First-principles data

ordered LuSe0.75S0.25 (Pm-3m) | WC (remark: doubtful) | DOS within ~0.2 eV of EF: 0.427 states/eV per atom
Ta2NbN3 (P-6), -3.6% biaxial strain in the (0001) plane, other dimensions held | PBE (remark: doubtful) | DOS within ~0.2 eV of EF: 0.098 states/eV per atom
LaBi2 (Cmmm) | PBEsol | DOS within ~0.2 eV of EF: 0.529 states/eV per atom
TiMoCN (P3m1), -2.4% biaxial strain parallel to (10-10) | PBEsol (remark: doubtful: the k-mesh, or the interpolation on it, may be too coarse) | DOS within ~0.2 eV of EF: 0.355 states/eV per atom
hcp titanium, at 12 gigapascals | r2SCAN | DOS within ~0.2 eV of EF: 0.827 states/eV per atom | average electron speed at the Fermi level: 3.366 10⁵ m/s
scandium nitride (Fm-3m), uniaxial strain ε = +2% along [111] | PBEsol | DOS within ~0.2 eV of EF: 0.030 states/eV per atom | strain energy: 5.385 meV atom⁻¹ | σ_uniaxial (tensile > 0): 8.060 GPa
Fe2Pb (P6_3/mmc) | AM05 | DOS within ~0.2 eV of EF: 0.998 states/eV per atom | DOS spin polarization near EF: -64.85 % | maximum spin magnetic moment on a single atom: 2.630 μ_B
hafnium silicon telluride, two-dimensional (2D) nanosheet, biaxial in-plane strain ε = +2% | r2SCAN (remark: doubtful) | DOS within ~0.2 eV of EF: 0.268 states/eV per atom | strain energy: 11.07 meV atom⁻¹
ZrWTe8 (P422) | revPBE | DOS within ~0.2 eV of EF: 0.286 states/eV per atom
cubic rhenium trioxide (Pm-3m), (110) plane strained biaxially by +1.5%, remaining dimensions unchanged | PBEsol (remark: doubtful) | DOS within ~0.2 eV of EF: 0.231 states/eV per atom
Co2Al3 (R-3m) | PBE | DOS within ~0.2 eV of EF: 0.657 states/eV per atom | DOS spin polarization near EF: -23.89 % | maximum spin magnetic moment on a single atom: 0.655 μ_B
La3GaBr3 (Pm-3m) | PBEsol | DOS within ~0.2 eV of EF: 0.313 states/eV per atom
RuMoGeSi3 (P4mm) | PBE | DOS within ~0.2 eV of EF: 0.460 states/eV per atom
Pb2Si3CGe4 (R3m), on the lattice of Sn2Si3CGe4 | PBE (remark: doubtful) | DOS within ~0.2 eV of EF: 0.205 states/eV per atom
Laves phase KBi2, (001) plane strained biaxially by +3.6%, remaining dimensions unchanged | revPBE (remark: doubtful) | DOS within ~0.2 eV of EF: 0.629 states/eV per atom
Hf2ZrC3 (I4/mmm) | PBEsol | DOS within ~0.2 eV of EF: 0.141 states/eV per atom | ħω_p,ab: 3.139 eV | directionally averaged resistivity–mean free path product: 32.91 10⁻¹⁶ Ω m² | ρλ figure of merit for basal-plane transport: 33.32 10⁻¹⁶ Ω m² | ρ0λ along c: 32.12 10⁻¹⁶ Ω m²
Pt4AgCuIn2 (P4/mmm) | LDA | DOS within ~0.2 eV of EF: 0.236 states/eV per atom
D022 MoAl3 | WC | DOS within ~0.2 eV of EF: 0.788 states/eV per atom | average electron speed at the Fermi level: 3.006 10⁵ m/s
cupric oxide (P4_2/mmc), +2.4% biaxial strain parallel to (001) | PBEsol | DOS within ~0.2 eV of EF: 0.534 states/eV per atom | average electron speed at the Fermi level: 3.133 10⁵ m/s | strain energy: 6.992 meV atom⁻¹ | average in-plane stress (tensile positive): 4.558 GPa
PtAgCuAl (Pmmm) | AM05 | DOS within ~0.2 eV of EF: 0.373 states/eV per atom | average electron speed at the Fermi level: 7.037 10⁵ m/s
LiAgB2 (P-6m2), at 6 GPa | PBE+D3 | DOS within ~0.2 eV of EF: 0.144 states/eV per atom
PtCo3Ge2Si2 (Pm), at 12 gigapascals | rev-vdW-DF2 (remark: doubtful: the average over energy may be far from the value at the Fermi level itself, and can even change the other way) | DOS within ~0.2 eV of EF: 0.399 states/eV per atom
TaW6 (C2/m), -1.2% biaxial strain parallel to (001) | r2SCAN (remark: doubtful: the k-mesh, or the interpolation on it, may be too coarse) | DOS within ~0.2 eV of EF: 0.370 states/eV per atom
BiGaPSb (Pmm2), constrained to the InGaPSb lattice | LDA | DOS within ~0.2 eV of EF: 0.330 states/eV per atom | average electron speed at the Fermi level: 5.755 10⁵ m/s